According to PBEsol+D3(BJ), the (001) surface plane of rock-salt caesium chloride [Fm-3m] (13.8 Å film) has a surface energy γ of 0.21 J m-2.
According to PBEsol, rhombohedral In4Ca4SbAs3 [R3m] has an atomic volume of 27.6 Å³/atom.
At the revPBE level, Sc substituting for Hf in 1T-HfS2 [P-3m1] (under +3% of biaxial strain in the (0001) plane, 1 in 9) (remark: doubtful: it includes the strain energy of another functional's geometry) shows a substitution energy of 0.61 eV.
According to PBEsol, CsCl-type AlIr has an atomic volume of 13.4 Å³/atom.